| Compound | Space group | Functional | Incompressibility [GPa] |
|---|---|---|---|
| Bi₄InSe₇ (bismuth indium selenide) | P3̄m1, no. 164 | r2SCAN+rVV10 | 33 |
| CaZn₃O₄ (calcium zinc oxide) | Pm3̄m, no. 221 | r2SCAN meta-GGA | 164 |
| Ga₃W(NO₂)₄(NO₃)₁₆ | P1, no. 1 | r2SCAN+rVV10 | 16 |
| Fe₂Al₃Si (iron aluminum silicide) | Fd3̄m, no. 227 | r2SCAN meta-GGA | 136 |
| LuScO₃ (lutetium scandium oxide) | Ibca, no. 73 | r2SCAN+rVV10 | 174 |
| Ca₂MnO₄ (calcium manganese oxide) | I4/mmm, no. 139 | r2SCAN meta-GGA | 160 |
| Au₃SnBi₂ intermetallic | Cmcm, no. 63 | r2SCAN+rVV10 | 91 |
| BaY₂NiO₅ (barium yttrium nickel oxide) | Immm, no. 71 | r2SCAN+U+rVV10 | 148 |